Simulation summary

Within vdW-DF, MoS2 (R-3m) is found to have an average DOS within approximately ±0.2 eV of the Fermi level of 0.511 states/eV per atom and an average band velocity magnitude at EF of 3.298 10⁵ m/s.